Compound, Symmetry, Functional, Density [g/cm³], Mean distance to the nearest neighbour [Å], Lattice constant a [Å], Lattice constant b [Å], Lattice constant c [Å], Mean distance from Ga to its 2 nearest neighbours [Å]
orthorhombic BaZn2Ga5, Immm, r²SCAN, 6.332, 2.636, 4.493, 7.090, 10.15, 2.554